[LAK on r²SCAN geometries] amorphous InGaZnO4, O atom (bonded to 1 Ga and 2 Zn at 1.84 to 1.92 Å), defect-free, quenched sample 3 (remark: such values missed their lab check; a learned potential made the glass): quadrupole coupling C_Q of ¹⁷O = 5.07 MHz